Formula, Space group, Method, Result
orthorhombic Mg11Pd4Pt9, Cmmm, r²SCAN, E_f -0.8 eV/atom
monoclinic Au6Zn2Al, C2/m, r²SCAN, ⟨ε_2^inter⟩ (800–2500 nm) 46
Ni5MnO4(BO3)2, Pmc21, r2SCAN+U, plasma frequency 0.99 eV; √⟨v_F²⟩ 1.30 ×10⁵ m/s; ρλ 76.3 ×10⁻¹⁶ Ω m²; lowest free-carrier plasma energy 0.69 eV; Drude plasma energy (maximum over directions) 1.34 eV; best-axis ρλ 50.5 ×10⁻¹⁶ Ω m²
tetragonal La2RuRh3P4, P-4m2, r²SCAN, ⟨ε_2^inter⟩ (800–2500 nm) 25
monoclinic LaMg9Pd3, C2/m, r²SCAN, plasma frequency 3.63 eV; √⟨v_F²⟩ 4.55 ×10⁵ m/s; ρλ 18.8 ×10⁻¹⁶ Ω m²; lowest free-carrier plasma energy 3.38 eV; Drude plasma energy (maximum over directions) 4.05 eV; best-axis ρλ 16.3 ×10⁻¹⁶ Ω m²
rhombohedral Mg7In6, R-3m, r²SCAN, imaginary part of the interband dielectric function at 3 eV 4.1; imaginary part of the interband dielectric function at 5 eV 0.95
tetragonal Ag3SiTe4, I-42m, r2SCAN+rVV10, stiffness coefficient c11 55.2 GPa; stiffness coefficient c12 47.0 GPa; stiffness coefficient c13 46.6 GPa; stiffness coefficient c33 59.0 GPa; stiffness coefficient c44 13.5 GPa; stiffness coefficient c66 14.3 GPa
rhombohedral SrSn2P2, R-3m, r2SCAN+rVV10, imaginary part of the interband dielectric function at 0.5 eV 1.6; imaginary part of the interband dielectric function at 0.75 eV 3.5; imaginary part of the interband dielectric function at 1 eV 5.9; imaginary part of the interband dielectric function at 1.25 eV 10; imaginary part of the interband dielectric function at 1.5 eV 14; imaginary part of the interband dielectric function at 2 eV 12